{"compound": "cristobalite-type boron orthophosphate", "system": "+1% uniaxial strain along [100]", "method": "PBE+D3(BJ)", "calculated minimum direct energy gap [eV]": 8.135}
{"compound": "α-NaFeO2-type SrHfN2", "space_group": "R-3m", "method": "PET-OMat-S (machine-learned potential)", "remark": "without LO-TO splitting", "highest Γ-point phonon frequency [cm⁻¹]": 589}